DFT results

formula  space group  system  functional  static dielectric constant  experiment
ordered Hf0.75Ti0.25O2  C2/m, monoclinic  -0.8% equibiaxial strain in (001)  DFT-PBEsol  68.0  -
Ba6Se3TeS2  C2/m, monoclinic  -2% equibiaxial strain in (001)  DFT-r2SCAN  12.9  -
SrZrO3  Pnma, orthorhombic  shear strain of +4.5% between the [010] and [100] directions  DFT-PBEsol  38.4  unstrained SrZrO3 (Pnma): static permittivity = 30 (ceramic, at 7 GHz)
calcium titanate-type MgAl2O4  -  -  DFT-r2SCAN  14.1  MgAl2O4 (spinel, Fd-3m): static permittivity = 8.2 (ceramic, at 1 MHz)